DFT results

Na(O2)2 (space group P2/m) by HSE06 => net magnetic moment μ 0.0 Bohr magnetons per atom
In$_{8}$Cu$_{7}$TlS$_{16}$ (space group I$\bar{4}$), element: Tl by a learned potential, harmonic, on a structure that the potential relaxed and DFT didn't => minimum optical mode frequency at Γ from a machine-learning force field (MLFF, imaginary modes negative) -35 1/cm, ML-potential frequency of the top Gamma-point phonon excluding the LO shift 357 1/cm, minimum phonon frequency over cell-doubling q-points with a machine-learned interatomic potential (negative values denote imaginary frequencies) -36 1/cm, imaginary soft-mode frequency from an ML potential (most negative value, 0 if none) -36 1/cm, phonon ω$_{max}$ (MLIP) 359 1/cm
MoAl$_{8}$Ca$_{3}$O$_{16}$ (space group P1) by r2SCAN (remark: the magnetic order is undecided) => net magnetic moment μ 0.1 Bohr magnetons per atom
Ir$_{3}$La$_{2}$Ge$_{5}$ (space group Ibam), (010) face by r2SCAN (remark: on (010), O next to La, H to Ir) => r2SCAN energy of H$_{2}$O fragments coadsorbed on neighboring sites -0.86 eV